DFT results

Calculations on Zr2RuSi2 in #127 with PBEsol, quasi-harmonic to first order yield a direction-averaged linear CTE at room temperature from PBEsol of 6.9 10⁻⁶/K, an average linear thermal expansion coefficient from 300 to 1000 K calculated with PBEsol of 7.5 10⁻⁶/K, a thermodynamic Gruneisen parameter γth from PBEsol at room temperature of 1.62 and a PBEsol thermal pressure coefficient at room temperature of 3.67 MPa/K.
Calculations on Cu4HfS4 in #215 with PBEsol, quasi-harmonic to first order yield a direction-averaged linear CTE at room temperature from PBEsol of 13.5 10⁻⁶/K, an average linear thermal expansion coefficient from 300 to 1000 K calculated with PBEsol of 14.3 10⁻⁶/K, a thermodynamic Gruneisen parameter γth from PBEsol at room temperature of 1.59 and a PBEsol thermal pressure coefficient at room temperature of 3.42 MPa/K.
With PBEsol, quasi-harmonic to first order, we obtain for CaB2C2 in #140 a direction-averaged linear CTE at room temperature from PBEsol of 7.8 10⁻⁶/K, an average linear thermal expansion coefficient from 300 to 1000 K calculated with PBEsol of 9.5 10⁻⁶/K, a thermodynamic Gruneisen parameter γth from PBEsol at room temperature of 1.11 and a PBEsol thermal pressure coefficient at room temperature of 2.45 MPa/K.
Calculations on half-Heusler ZrIrAs with PBEsol, quasi-harmonic to first order yield a direction-averaged linear CTE at room temperature from PBEsol of 6.8 10⁻⁶/K, an average linear thermal expansion coefficient from 300 to 1000 K calculated with PBEsol of 7.2 10⁻⁶/K and a thermodynamic Gruneisen parameter γth from PBEsol at room temperature of 1.69.
Calculations on MgZnMo3N5 in P3m1 with PBEsol, quasi-harmonic to first order yield a direction-averaged linear CTE at room temperature from PBEsol of 6.6 10⁻⁶/K, an average linear thermal expansion coefficient from 300 to 1000 K calculated with PBEsol of 8.1 10⁻⁶/K, a thermodynamic Gruneisen parameter γth from PBEsol at room temperature of 1.73 and a PBEsol thermal pressure coefficient at room temperature of 5.42 MPa/K.
With PBEsol, quasi-harmonic to first order, we obtain for LuCuAs2 in P4/nmm a direction-averaged linear CTE at room temperature from PBEsol of 14.1 10⁻⁶/K, an average linear thermal expansion coefficient from 300 to 1000 K calculated with PBEsol of 14.6 10⁻⁶/K, a thermodynamic Gruneisen parameter γth from PBEsol at room temperature of 1.85 and a PBEsol thermal pressure coefficient at room temperature of 4.26 MPa/K.
Calculations on NaPdSn in #62 with PBEsol, quasi-harmonic to first order yield a direction-averaged linear CTE at room temperature from PBEsol of 15.1 10⁻⁶/K, an average linear thermal expansion coefficient from 300 to 1000 K calculated with PBEsol of 15.7 10⁻⁶/K, a thermodynamic Gruneisen parameter γth from PBEsol at room temperature of 1.41 and a PBEsol thermal pressure coefficient at room temperature of 2.65 MPa/K.
Calculations on Y2AgAu2 in I4/mmm with PBEsol, quasi-harmonic to first order yield a direction-averaged linear CTE at room temperature from PBEsol of 13.9 10⁻⁶/K, an average linear thermal expansion coefficient from 300 to 1000 K calculated with PBEsol of 14.1 10⁻⁶/K, a thermodynamic Gruneisen parameter γth from PBEsol at room temperature of 1.92 and a PBEsol thermal pressure coefficient at room temperature of 3.67 MPa/K.
With PBEsol, quasi-harmonic to first order, we obtain for DyInPb2 in #123 a direction-averaged linear CTE at room temperature from PBEsol of 18.4 10⁻⁶/K, a thermodynamic Gruneisen parameter γth from PBEsol at room temperature of 2.03 and a PBEsol thermal pressure coefficient at room temperature of 3.19 MPa/K.
Calculations on AuAl9 in #63 with PBEsol, quasi-harmonic to first order yield a direction-averaged linear CTE at room temperature from PBEsol of 17.5 10⁻⁶/K, an average linear thermal expansion coefficient from 300 to 1000 K calculated with PBEsol of 18.7 10⁻⁶/K, a thermodynamic Gruneisen parameter γth from PBEsol at room temperature of 1.98 and a PBEsol thermal pressure coefficient at room temperature of 4.47 MPa/K.
Calculations on YZn2Ga6P8 in #166 with PBEsol, quasi-harmonic to first order yield a direction-averaged linear CTE at room temperature from PBEsol of 6.2 10⁻⁶/K, an average linear thermal expansion coefficient from 300 to 1000 K calculated with PBEsol of 7.0 10⁻⁶/K, a thermodynamic Gruneisen parameter γth from PBEsol at room temperature of 0.80 and a PBEsol thermal pressure coefficient at room temperature of 1.49 MPa/K.
Calculations on ThTcPO in #129 with PBEsol, quasi-harmonic to first order yield a direction-averaged linear CTE at room temperature from PBEsol of 7.0 10⁻⁶/K, an average linear thermal expansion coefficient from 300 to 1000 K calculated with PBEsol of 7.6 10⁻⁶/K and a thermodynamic Gruneisen parameter γth from PBEsol at room temperature of 1.51.